DFT results

compound	method	remark	thermochemical threshold at 0 K [eV]
gas-phase dissociative ionization e⁻ + AlMe(NMe2) → AlMe + NMe2⁺ (rearranged) + 2 e⁻	PBE0-D3(BJ)//ωB97X-D3(BJ)	not checked against measurements	8.29